DFT results

## hydroxylated monoclinic HfO2(-111), with 2.3 terminal OH and 2.3 bridging OH per nm², bis(ethylcyclopentadienyl)ruthenium adsorbed on a full inhibitor layer of aniline (bound by aniline + OH* → C6H6N* + H2O; 4.6 per nm²), 1.31 nm² cell
transition-state theory on r²SCAN+rVV10 results
remark: not checked against measurements; with estimated vibrations
log10 of the rate constant of molecular desorption in s⁻¹ (150 °C): 12.1

## bare Co(0001) surface, (1,3-cyclohexadiene)(p-cymene)ruthenium adsorbed, in-plane cell area 1.47 nm², pressure of the gas 10 Pa
transition-state theory on r²SCAN+rVV10 results
remark: a lower, reacted state exists
log10 of the equilibrium fractional coverage by the intact molecule, ignoring reactions (250 °C): -0.3

## amorphous MoO3 with 4.1 × 10¹⁴ OH/cm² (model of Mo native oxide), bis(cyclopentadienyl)ruthenium adsorbed, 1.46 nm² surface unit cell
transition-state theory on r²SCAN+rVV10 results
remark: not checked against measurements; a structure isn't fully relaxed; an electron probably moves on adsorption; one patch of a glass that a learned potential made; the adsorbed molecule is an ion
Arrhenius activation energy of molecular desorption (250 °C): 0.98 eV
log10 of the prefactor of molecular desorption in s⁻¹ (250 °C): 15.8
log10 of the rate constant of molecular desorption in s⁻¹ (150 °C): 4.1
log10 of the rate constant of molecular desorption in s⁻¹ (250 °C): 6.4
log10 of the rate constant of molecular desorption in s⁻¹ (350 °C): 7.9
log10 of the rate constant of molecular desorption in s⁻¹ (450 °C): 8.9

## bare (100) face of TiC, reaction Ru(EtCp)2 → C14H17Ru* + H* (by C-H scission; Ru(EtCp)2 = bis(ethylcyclopentadienyl)ruthenium) at a full inhibitor layer of butanethiol (bound by BuSH → C4H9S* + H*; 2.5 per nm²), less one molecule per cell,, 1.21 nm² surface unit cell
optB88-vdW//r²SCAN+rVV10 results
remark: not checked against measurements; an unconfirmed saddle
transition-state energy (relative to the separated reactants): 0.78 eV
activation barrier (from the adsorbed state): 2.18 eV
shift of the transition-state energy by the inhibitor (inhibited less uninhibited surface, each at its best site): 0.13 eV

## Cu2O(100) with 5.6 bridging OH per nm² (a model of copper's native oxide), carrying the product of O-H* + Ru(EtCp)(dmpd) → O-Ru(EtCp)* + Hdmpd, reaction Ru(EtCp)* + H2 → RuH* + EtCpH, in-plane cell area 1.43 nm², pressure of the gas 10 Pa
transition-state theory on optB88-vdW//r²SCAN+rVV10 results
remark: not checked against measurements; a spin crossing wasn't calculated; the precursor's own reaction is doubtful
Arrhenius activation energy of the reaction from the adsorbed state (250 °C): 1.12 eV
log10 of the rate constant of the reaction from the adsorbed state in s⁻¹ (250 °C): -0.4
log10 of the reverse rate constant in s⁻¹ (250 °C): 4.2
log10 of the forward rate per site in s⁻¹, ignoring the reverse reaction (250 °C): -8.0

## β-Si3N4(0001) with 6.0 OH and 6.0 NH per nm², carrying the product of O-H* + Mo(NMe2)4 → O-Mo(NMe2)3* + HNMe2, H2 adsorbed, 1.50 nm² surface unit cell
optB88-vdW//r²SCAN+rVV10 results
remark: not checked against measurements; a bond of the adsorbed molecule is much longer than in the gas; the precursor's own reaction is doubtful; the slab has a lower form
molecular adsorption energy (negative if bound): 0.04 eV

## bare Ru(0001) surface, reaction RuO4 → RuO3* + O* at a full inhibitor layer of benzenethiol (bound by PhSH → C6H5S* + ½ H2; 1.9 per nm²), less one molecule per cell,, 1.57 nm² surface unit cell
rev-vdW-DF2//r²SCAN+rVV10 results
remark: not checked against measurements; its electronic state is in doubt
reaction energy (from the separated reactants to the adsorbed products): -4.77 eV

## bare (100) face of TiN, reaction Ru(cymene)(chd) → Ru(cymene)* + chd* (Ru(cymene)(chd) = (1,3-cyclohexadiene)(p-cymene)ruthenium) at a full inhibitor layer of bis(dimethylamino)dimethylsilane (bound by SiMe2(NMe2)2 → SiC4H12N* + C2H6N*; 1.1 per nm²), in-plane cell area 1.78 nm², pressure of the gas 10 Pa
transition-state theory on r²SCAN+rVV10 results
remark: not checked against measurements; a by-product's leaving isn't counted; a spectator ligand has slipped on or left its metal; an unconfirmed saddle; other bonds change too; the product can fall back, so it assumes a further step that takes 1 s; with estimated vibrations
log10 of the net rate per site in s⁻¹, ignoring competing reactions (150 °C): -18.9
log10 of the net rate per site in s⁻¹, ignoring competing reactions (250 °C): -16.5
log10 of the net rate per site in s⁻¹, ignoring competing reactions (350 °C): -16.0

## amorphous TiO2 (4.1 OH per nm²) after chemisorption of Mo(PhEt)2 as O-Mo(PhEt)(PhEt·H)* at O-H* sites, with no ligand released, reaction Mo(PhEt)(PhEt·H)* + H2 → MoH(PhEt)(PhEt·H)* + H* (with that H on an atom that held the fragment), 1.46 nm² surface unit cell
HSE06-D3(BJ)//r²SCAN+rVV10 results
remark: not checked against measurements; a product has no bond to the surface, and might desorb; one patch of a glass that a learned potential made; other bonds change too; the precursor's own reaction is doubtful
reaction energy (from the separated reactants to the adsorbed products): -0.11 eV

## molybdenum (110) surface with an ordered (2×1) oxygen adlayer in three-fold hollows at half-monolayer coverage, reaction Ru(EtCp)2 → Ru(EtCp)* + EtCp* (Ru(EtCp)2 = bis(ethylcyclopentadienyl)ruthenium), 1.12 nm² surface unit cell
r²SCAN+rVV10 results
remark: crowded by its periodic images
Bader charge of the reacting Mo atom at the transition state: 0.62 e
Bader charge of the reacting O atom at the transition state: -1.15 e
Bader charge of the reacting Ru atom at the transition state: 0.71 e

## Si(100)-(2×1), with one H on each dimer atom, carrying the product of Mo(MeCp)(CO)2(NO) → Mo(MeCp)(CO)(NO)* + CO, reaction MoH(MeCp)(CO)(NO)* + H2 → MoH2(CO)(NO)* + MeCpH, 1.18 nm² cell, gas at 10 Pa
transition-state theory on r²SCAN+rVV10 results
remark: not checked against measurements; a lower path may exist
Arrhenius activation energy of the reaction from the adsorbed state (250 °C): 1.46 eV
log10 of the prefactor of the reaction from the adsorbed state in s⁻¹ (250 °C): 9.1
log10 of the rate constant of the reaction from the adsorbed state in s⁻¹ (250 °C): -5.0
log10 of the forward rate per site in s⁻¹, ignoring the reverse reaction (250 °C): -11.9

## amorphous Al2O3 with 7.2 OH per nm², reaction O-H* + Ru(EtCp)(dmpd) → O-Ru(dmpd)* + EtCpH (Ru(EtCp)(dmpd) = (2,4-dimethylpentadienyl)(ethylcyclopentadienyl)ruthenium), 1.11 nm² cell, gas at 10 Pa
transition-state theory on r²SCAN+rVV10 results
remark: this method missed its lab check on sticking probabilities; crowded by its periodic images; one patch of a glass that a learned potential made; the slab has a lower form
log10 of the prefactor of the reaction from the adsorbed state in s⁻¹ (250 °C): 12.5
log10 of the rate constant of the reaction from the adsorbed state in s⁻¹ (250 °C): -2.9

## amorphous SiO2 with 4.1 OH per nm², (cyclopentadienyl)tris(dimethylamido)hafnium adsorbed on a full inhibitor layer of octylphosphonic acid (bound by OctPO3H2 + OH* → PC8H18O3* + H2O; 4.1 per nm²), less one molecule per cell,, 1.45 nm² cell, gas at 10 Pa
transition-state theory on rev-vdW-DF2//r²SCAN+rVV10 results
remark: not checked against measurements; one patch of a glass that a learned potential made; the reference layer relaxed to a lower form; the slab has a lower form; with estimated vibrations
log10 of the equilibrium fractional coverage by the intact molecule, ignoring reactions (250 °C): -8.6

## amorphous InGaZnO4 with 6.9 OH/nm², reaction RuCp2 → Ru(C5H5)* + C5H5* (RuCp2 = bis(cyclopentadienyl)ruthenium), 1.16 nm² surface unit cell
optB88-vdW//r²SCAN+rVV10 results
remark: r2SCAN+rVV10 missed its lab check on barriers; one patch of a glass that a learned potential made; other bonds change too; the saddle may be that of another motion; the slab has a lower form
activation barrier (from the adsorbed state): 2.42 eV
transition-state energy (relative to the separated reactants): 1.35 eV

## hydroxylated hexagonal La2O3(0001), with 10.0 OH per nm², reaction HfCl4 → HfCl3* + Cl* at a full inhibitor layer of butanethiol (bound by BuSH + OH* → C4H9S* + H2O; 5.8 per nm²), 1.20 nm² cell
ωB97M-V//r²SCAN+rVV10 results
remark: not checked against measurements; includes a rearrangement of the surface; other bonds change too; the inhibitors move aside, over an unknown barrier; the slab has a lower form; the surface has many forms, and lower ones may exist
reaction energy (from the separated reactants to the adsorbed products): 0.88 eV

## bare W(110), reaction Hf(NMe2)4 → C8H23HfN4* + H* (by C-H scission; Hf(NMe2)4 = tetrakis(dimethylamido)hafnium) at a full inhibitor layer of tris(dimethylamino)(methyl)silane (bound by SiMe(NMe2)3 → SiC5H15N2* + C2H6N*; 1.3 per nm²), 1.48 nm² cell
optB88-vdW//r²SCAN+rVV10 results
remark: not checked against measurements; a product has no bond to the surface, and might desorb; the inhibitors move aside, over an unknown barrier
reaction energy (from the separated reactants to the adsorbed products): 0.06 eV